Computed values

r2SCAN run on PtRhWV (Pmmm, no. 47), Ta_{W} center, 1/8 substitution finished: a = 3.804 angstrom, lattice parameter b = 3.859 angstrom, cell length c = 3.912 angstrom, average of the 12 shortest interatomic distances from the doping site = 2.754 angstrom, volume change per atom = 0.431 %
PBEsol run on HgNaRb2F6 (I4/m, no. 87), Cs_{Rb} center, x_Cs = 25% finished: a = 6.241 angstrom, cell length c = 8.861 angstrom, average of the 12 shortest interatomic distances from the doping site = 3.158 angstrom, volume change per atom = 1.568 %
PBEsol run on Ag2Gd (I4/mmm, no. 139), La_{Gd} center, 1/9 substitution finished: a = 3.702 angstrom, cell length c = 9.293 angstrom, average of the 10 shortest interatomic distances from the doping site = 3.105 angstrom, volume change per atom = 1.189 %
r2SCAN run on Mg3Zr4 (P63/m), Sn substituting for Mg, 1 in 12 finished: a = 8.543 angstrom, cell length c = 5.018 angstrom, average of the 12 shortest interatomic distances from the doping site = 3.164 angstrom, volume change per atom = -0.287 %
r2SCAN run on AlGa2B3As6 (P1, no. 1) finished: a = 3.670 angstrom, lattice parameter b = 7.471 angstrom, cell length c = 8.250 angstrom
r2SCAN run on InRhLa4 (C2/c, no. 15), Cd_{In} center, 1/4 substitution finished: a = 9.023 angstrom, lattice parameter b = 14.57 angstrom, cell length c = 6.267 angstrom, average of the 10 shortest interatomic distances from the doping site = 3.505 angstrom, volume change per atom = -0.238 %
PBEsol run on NaCl-type indium monotelluride finished: a = 6.157 angstrom; vs experiment: a = 6.154 Å (NaCl type, metastable, retained from high pressure, X-ray powder diffraction)
r2SCAN run on wolframite-type NiMoO4 (P2/c), Sb substituting for Ni, 1 in 4 finished: a = 4.689 angstrom, lattice parameter b = 5.665 angstrom, cell length c = 4.979 angstrom, average of the 6 shortest interatomic distances from the doping site = 2.145 angstrom, volume change per atom = 4.917 %